When the reaction RuO4 → RuO3* + O* at a full inhibitor layer of pyrrole (bound by pyrrole → C4H4N* + ½ H2; 4.0 per nm²), less one molecule per cell, on pristine Cu(111) (surface cell area 1.48 nm², p = 10 Pa) is calculated with transition-state theory on r2SCAN+rVV10 (remark: not checked against measurements; with estimated vibrations), the Arrhenius activation energy for reaction from the adsorbed state (250 °C) is 1.07 eV, the log10 A (s⁻¹), reaction from the adsorbed state, 250 °C is 13.2, the log10 of the surface reaction rate constant relative to the adsorbed state, k in s⁻¹, T = 250 °C is 2.9 and the log10 of the one-way (forward) rate per site in s⁻¹ at 250 °C, with no reverse reaction is 2.9.

When the reaction O-H* + RuCpEt(CO)2 → O-Ru(C5H5)(CO)2* + C2H6 (RuCpEt(CO)2 = dicarbonyl(cyclopentadienyl)(ethyl)ruthenium) on amorphous SiO2 with 4.1 OH per nm² (1.45 nm² cell, gas at 10 Pa) is calculated with transition-state theory on optB88-vdW//r2SCAN+rVV10 (remark: r2SCAN+rVV10 missed its lab check on sticking probabilities; an approximate top, which may be no true saddle; one patch of a glass that a learned potential made; the slab has a lower form), the Arrhenius activation energy for reaction from the adsorbed state (250 °C) is 1.04 eV, the log10 of the surface reaction rate constant relative to the adsorbed state, k in s⁻¹, T = 250 °C is 4.1, the log10 of the reverse rate constant in s⁻¹ at 250 °C is -2.4 and the log10 of the reactive sticking probability at 250 °C is -3.5.

We ran transition-state theory on HSE06-D3(BJ)//r2SCAN+rVV10 on the reaction [C2H4S2]H* + MoO2Cl2 → [C2H4S2]MoO2Cl* + HCl at a full inhibitor layer of 1,2-ethanedithiol (bound by ethanedithiol + NH2* → C2H5S2* + NH3; 3.4 per nm²), less one molecule per cell, on amorphous Si3N4 with 4.3 NH2 and 4.3 NH per 100 Å² of surface (surface cell area 1.16 nm², p = 10 Pa) (remark: not checked against measurements; its edge-sharing tetrahedra may be unusually reactive; one patch of a glass that a learned potential made; the reference layer relaxed to a lower form; the slab has a lower form; with estimated vibrations) and found that its Arrhenius activation energy for reaction from the adsorbed state (400 °C) is 1.16 eV, its log10 of the surface reaction rate constant relative to the adsorbed state, k in s⁻¹, T = 400 °C is 5.7, its log10 of the reverse rate constant in s⁻¹ at 400 °C is 10.5 and its log10 of the reactive sticking probability at 400 °C is -5.1.

When the reaction [C6H4N3]H* + HfCp(NMe2)3 → [C6H4N3]Hf(C5H5)(NMe2)2* + HNMe2 (HfCp(NMe2)3 = (cyclopentadienyl)tris(dimethylamido)hafnium) at a full inhibitor layer of benzotriazole (bound by benzotriazole → C6H5N3*; 2.0 per nm²) on pristine W(110) (surface cell area 1.48 nm², p = 10 Pa) is calculated with transition-state theory on r2SCAN+rVV10 (remark: not checked against measurements; a spectator ligand has slipped on or left its metal; from a constrained structure, not a true saddle; with estimated vibrations), the Arrhenius activation energy for reaction from the adsorbed state (250 °C) is 0.98 eV, the log10 A (s⁻¹), reaction from the adsorbed state, 250 °C is 8.2, the log10 of the surface reaction rate constant relative to the adsorbed state, k in s⁻¹, T = 250 °C is -1.3 and the log10 of the reactive sticking probability at 250 °C is -9.4.